DFT results

C₆H₄N₂O₇ in P2₁ by HSE06 => calculated direct gap Eg^dir 3.09 eV, calculated fundamental gap including spin–orbit effects 3.09 eV
CsScGeS₃ in P2₁/m by HSE06 => calculated direct gap Eg^dir 1.83 eV, calculated fundamental gap including spin–orbit effects 1.76 eV
LiBe₂AlSe₄ in I-42m by HSE06 => calculated direct gap Eg^dir 3.65 eV, calculated fundamental gap including spin–orbit effects 3.51 eV, calculated direct gap Eg,dir with spin-orbit coupling included 3.51 eV
MgFe4(PO4)4 in P-1 by HSE06 => calculated direct gap Eg^dir 1.27 eV
MgInMoO₄ in Imma by HSE06 => calculated direct gap Eg^dir 2.22 eV
orthorhombic perovskite SmRhO₃ by HSE06 (remark: 4f levels left out) => calculated direct gap Eg^dir 2.40 eV
SrAc₂H₄S₂ in I4/mmm by HSE06 => calculated direct gap Eg^dir 2.86 eV, calculated fundamental gap including spin–orbit effects 2.23 eV, calculated direct gap Eg,dir with spin-orbit coupling included 2.84 eV
CaPuO2I in P21/m by r2SCAN+U => calculated direct gap Eg^dir 1.73 eV, calculated fundamental gap including spin–orbit effects 1.45 eV
CrReO₄ in C2/m by HSE06 => calculated direct gap Eg^dir 1.37 eV
LaScO2Te in Cmcm by r²SCAN => calculated direct gap Eg^dir 1.91 eV, calculated fundamental gap including spin–orbit effects 1.66 eV
ScMo2O6 in P21 by HSE06 => calculated direct gap Eg^dir 1.28 eV
Hf3Pt3Sb4 in I-43d by HSE06 => calculated direct gap Eg^dir 1.49 eV, calculated fundamental gap including spin–orbit effects 1.07 eV, calculated direct gap Eg,dir with spin-orbit coupling included 1.34 eV